Calculated properties

PBEsol run on rock-salt InAs [Fm-3m], (001) surface, 11.3 Å film finished: work function = 4.56 eV [observed: InAs (zincblende, F-43m): work function = 4.55 eV]
LDA run on SrZrN2 [Imma] finished: density of states within about 0.4 eV of the Fermi level = 0.227 states/eV per atom
r2SCAN run on Co2Pt2Ni3 [R3m] finished: lattice constant a = 2.614 Å, lattice constant c = 43.69 Å
r2SCAN+rVV10 run on SrRuIr2Ga4 [R-3m], Co substituting for Ru, 1 in 4 finished: substitution energy = 0.35 eV
r2SCAN run on RbK5As2 [P3m1], (11-20) surface, 5.8 Å film finished: mean distance to the nearest neighbour = 3.320 Å, distance between the film's outermost nuclei = 3.823 Å, shortest distance between two atoms = 3.220 Å
PBEsol run on Fe10CoPd [C2/m] finished: bulk modulus = 189 GPa
r2SCAN run on AgZnPSO3 [P1] finished: mean electron mass = 0.36 electron masses
r2SCAN run on CuAu-ordered CuInS2 [P-4m2], Te substituting for In, 1 in 8 finished: substitution energy = 3.40 eV
r2SCAN run on W6IrCo [Pm-3], neutral cobalt-on-iridium antisite, 32-atom cell finished: density of states within about 0.4 eV of the Fermi level = 0.851 states/eV per atom, spin polarisation near the Fermi level = -11.69 %, net spin moment of the cell = 11.99 μB, largest spin moment on one atom = 1.717 μB
r2SCAN+rVV10 run on MgGeP2 [I-42d], Sn substituting for P, 1 in 16 finished: net spin moment of the cell = 1 μB, largest spin moment on one atom = 0.416 μB
r2SCAN run on Ti2GaN [P63/mmc], tin at the gallium position, 1 in 8 finished: density of states within about 0.4 eV of the Fermi level = 0.429 states/eV per atom
HSE06 run on In3Ga2P5 [C2], neutral In vacancy (site 2 of 2), 30-atom cell finished: calculated widest gap near the Fermi level = 0.924 eV, calculated gap between filled and empty levels = 0.268 eV, net spin moment of the cell = 3 μB, largest spin moment on one atom = 0.439 μB
r2SCAN+D3(BJ) run on ZrTiSe2Te2 [P2/m] finished: energy of formation = -1.17 eV per atom
PBEsol run on CoPt4, thin film exposing the (10-11) face, about 7 Å thick ({733} on the underlying cubic axes), with Ni for the outermost Pt finished: density of states within about 0.2 eV of the Fermi level = 1.466 states/eV per atom, spin polarisation near the Fermi level = -29.90 %, largest spin moment on one atom = 1.973 μB
PBEsol run on CrRh2 [I4/mmm] finished: bulk modulus = 288 GPa
PET-OMAD-S (machine-learned potential) run on YMoN3 [Ama2], (100) surface, 5.6 Å film finished: surface energy = 1.38 J/m²
r2SCAN+SOC run on Pd2AuZn3 [P4/mmm], Ag substituting for Pd, 12.5% Ag finished: density of states within about 0.4 eV of the Fermi level = 0.304 states/eV per atom
r2SCAN run on Rh5Ge3 [Pbam], (100) slab, 5.4 Å film finished: density of states within about 0.2 eV of the Fermi level = 0.828 states/eV per atom
PBEsol run on SrFeO6I [P312], neutral native iodine interstitial, 27-atom cell (remark: not the ground state) finished: net spin moment of the cell = 14 μB, largest spin moment on one atom = 3.772 μB
r2SCAN+SOC run on IrCu3 [R-3m] finished: density of states within about 0.2 eV of the Fermi level = 0.518 states/eV per atom
rVV10 run on CuC4N2H4Cl2 [C2/m], two-dimensional structure, 3 layers finished: net moment = 0.08 μB per atom
HSE06 run on CoNiB [Fdd2], (010) slab, 6.9 Å film finished: density of states within about 0.2 eV of the Fermi level = 0.437 states/eV per atom
HSE06 run on CsLaTe2 [R-3m], (11-20) slab, 7.0 Å film finished: calculated smallest direct gap = 1.849 eV
PBEsol run on Sc4RuZnGa2 [R-3m], (10-10) slab, 4.0 Å film finished: density of states within about 0.2 eV of the Fermi level = 0.988 states/eV per atom